First-principles data

An ultrathin sheet of W2Zr2S6TeSe was studied in r²SCAN (remark: doubtful: it includes the strain energy of another functional's geometry), where its energy of mixing from WZrS3Se and WZrS3Te as such sheets equals -0.966 meV/atom.